| crystal | space group | method | result |
|---|---|---|---|
| RuMgF6 | R-3 | r2SCAN meta-GGA | Bader partial charge averaged over Mg sites 1.81 e; Bader partial charge averaged over Ru sites 2.27 e; Bader partial charge averaged over F sites -0.68 e |
| Cu4PdY5 | P4/mmm | r2SCAN meta-GGA | number of 4d electrons per yttrium atom in filled states 2.2; centroid of the occupied Y 4d PDOS (EF = 0) -2.05 eV; number of 4d electrons per palladium atom in filled states 9.3; centroid of the occupied Pd 4d PDOS (EF = 0) -3.44 eV; number of 3d electrons per copper atom in filled states 9.7; centroid of the occupied Cu 3d PDOS (EF = 0) -3.14 eV |